DFT results

[HSE06+D3] SiNH6F (R3m) (remark: doubtful: two programs disagree under rev-vdW-DF2): c = 15.45 Å, shortest H–X distance (X in the first shell) = 1.052 Å
[r2SCAN meta-GGA] TiMoTaO6 (P-31c), uniaxially strained by -3% along [11-20]: c = 9.019 Å, mass density = 6.942 g/cm3, mean nearest-neighbour distance = 1.978 Å, shortest Ta–X distance (X in the first shell) = 1.974 Å, distance from Ta to its farthest first-shell neighbor = 1.993 Å, avg. transverse strain εT = 1.143 %
[r2SCAN meta-GGA] HfZr3Sb2P2 (P3m1), -0.5% (10-10) biaxial strain: c = 13.19 Å, mass density = 7.489 g/cm3, mean nearest-neighbour distance = 2.678 Å, shortest P–X distance (X in the first shell) = 2.574 Å, distance from P to its farthest first-shell neighbor = 2.614 Å, (10-10) out-of-plane strain = 0.452 %
[GGA-PBEsol] Fe4CoNi3 (P4mm), +1% (100) biaxial strain: c = 14.65 Å, mass density = 8.719 g/cm3, mean nearest-neighbour distance = 2.422 Å, shortest Co–X distance (X in the first shell) = 2.422 Å, distance from Co to its farthest first-shell neighbor = 2.527 Å, (100) out-of-plane strain = -0.606 %